Simulation summary

Task: estimate the r²SCAN on r²SCAN+rVV10 geometries result for a free-standing (111) film of 2 cation layers cut from rhombohedral (R3) HfO2 (indexed on a 5.1 × 5.1 × 5.1 Å cell, bare, faces named by its polarization as cut) (remark: not checked against measurements; the film left that phase as it relaxed, and what it became depends on the search).
Answer: surface excess energy per unit area relative to the parent crystal, averaged over both sides 1.105 J m⁻², energy measured from that of the bulk P21/c monoclinic structure 963.3 meV per cation and vacuum level difference between the polar faces (positive minus negative) 0.00 eV

Task: estimate the PBEsol on r²SCAN+rVV10 geometries result for a free-standing (011) film of 10 cation layers cut from polar orthorhombic (Pca21) Hf0.5Zr0.5O2 (polar axis c, Hf and Zr in alternate planes, bare) (remark: not checked against measurements; includes the effect of the field from its faces' net charge; it may have no barrier to the lower form; only metastable).
Answer: surface excess energy per unit area relative to the parent crystal, averaged over both sides 1.842 J m⁻² and energy measured from that of the bulk P21/c monoclinic structure 486.1 meV per cation

Q: What does r²SCAN+rVV10 give for a free-standing (111) slab of polar orthorhombic (Pca21) ZrO₂ with 5 cation layers (polarization along c, HCl adsorbed on both sides, 1 per side per 46 Å² surface cell) (remark: not checked against measurements; includes the effect of the field from its faces' net charge; it may have no barrier to the lower form; only metastable)?
A: The slab energy in excess of the bulk crystal and free HCl at 0 K, divided by the total area of both surfaces is 0.949 J m⁻², the energy measured from the monoclinic (P21/c) bulk and a reservoir of free HCl at 0 K is 305.7 meV per cation, the adsorption energy per HCl relative to the bare film (negative if favorable) is -1.829 eV and the relative energy (vs. this slab's lowest-energy structure found) is 31 meV per cation.